{"compound": "Hf3Te2 (hafnium telluride)", "space_group": "I4/mmm, No. 139", "system": "substitutional Fe impurity at the Hf site (Fe_Hf) (13-fold site), 1/15 substitution", "method": "HSE06", "remark": "doubtful: it includes the strain energy of another functional's geometry", "substitution energy E_sub [eV]": 1.61}